DFT results

At the LAK on r2SCAN geometries level, AlN:Ge (P63mc, [Ge] = 3.0×10²¹ cm⁻³, 6.25% of Al sites) (periodic array of neutral dopants, at the undoped r2SCAN lattice, no spin-orbit coupling) (remark: not checked against measurements; its carriers are neither clearly free nor bound) shows a calculated mean energy of the majority-spin impurity band in the gap (above the valence band edge) of 4.75 eV, a calculated bottom of the majority-spin impurity band in the gap (above the valence band edge) of 3.80 eV, a calculated top of the majority-spin impurity band in the gap (above the valence band edge) of 5.27 eV, a filling of the majority-spin impurity band in the gap of 81 %, a share on Ge of the majority-spin impurity band in the gap of 37 % and a share on Ge's neighbors of the majority-spin impurity band in the gap of 50 %.
According to rev-vdW-DF2, SiCl2CH3(ads) → SiClCH3(ads) + Cl(ads) on HfSi(210) (Si termination, b < c < a setting) (remark: this method missed its lab check) has an activation barrier from the adsorbed reactant of 0.09 eV.
At the DFT-r2SCAN level, GaN (P63mc) with Bi on 1.39% of the N sites (6.1×10²⁰ cm⁻³) (periodic array of neutral dopants, at the undoped r2SCAN lattice) (remark: not checked against measurements) shows a mean linear lattice strain if the cell were freed of 0.532 %, a lattice strain along c if the cell were freed of 0.569 %, a lattice strain perpendicular to c if the cell were freed of 0.514 %, a linear lattice strain per dopant density of 8.72 Å³ and a calculated change in the band gap from the dopants' lattice strain alone of -0.109 eV.
According to harmonic transition-state theory on r2SCAN+rVV10//rev-vdW-DF2, chd* → cyclo[CH2CHCHCHCHCH]* + H* on Mo(110) with 10.7 O nm⁻² preadsorbed (1.12 nm² cell, chd: 1,3-cyclohexadiene) (remark: the same calculation in rev-vdW-DF2 missed its lab check on clean surfaces' barriers; the layer rearranges into a higher form than its reference, and a lower one may exist; the layer has a lower arrangement that the search missed; may be too fast, as any rise to the separated fragments isn't counted) has a log10 of the forward rate constant in s⁻¹ (200 °C) of 10.1, a log10 of the forward rate constant in s⁻¹ (300 °C) of 10.6 and a log10 of the forward rate constant in s⁻¹ (400 °C) of 10.9.
According to DFT-r2SCAN, an interface-adjacent O interstitial in the Al2O3/Al0.25Ga0.75N(0001) heterostructure (3.8 Å into the amorphous Al2O3 from interface 1, the Ga face, (0001), of Al0.25Ga0.75N against Al2O3, bonded to 2 Al + 1 O at charge 0, bonded to 3 Al at charge -2) (remark: one site in one model; a metastable level in HSE06; the same calculation in HSE06 missed its lab check) has a transition level above valence band of Al0.25Ga0.75N (0/-1) of 0.90 eV and a transition level above valence band of Al0.25Ga0.75N (-1/-2) of 0.97 eV.
According to DFT-r2SCAN, the (N_O + Al_Ge) complex in α-quartz GeO2 (in its lowest form at each charge) (remark: the pair may not be bound; not checked against measurements) has a transition level above valence band (0/-1) of 2.06 eV, a pressure coefficient of the transition level's height above the valence band (0/-1) of -21 meV/GPa and a pressure coefficient of the transition level's depth below the conduction band (0/-1) of 63 meV/GPa.
At the DFT-r2SCAN level, a Co_Zn center in zincite (ZnO) (neutral, 3 unpaired electrons) shows an on-site force constant of Co (softest direction) of 10.9 eV/Å², an on-site force constant of Co (intermediate direction) of 11.7 eV/Å² and an on-site force constant of Co (stiffest direction) of 11.7 eV/Å².
According to DFT-r2SCAN, an O atom (bonded to 3 In; 3.39 Å from the defect) at an O vacancy holding one H (charge +1; as H on metal; the missing O was bonded to 4 In; nearest metals In at 1.9 Å, In at 2.4 Å, In at 2.4 Å, In at 2.8 Å and Zn at 3.5 Å) in a-InZnO (In:Zn = 2:1) (remark: such values missed their lab check; a learned potential made the glass) has a quadrupole coupling C_Q of ¹⁷O of 5.42 MHz and a field-gradient asymmetry η of 0.41.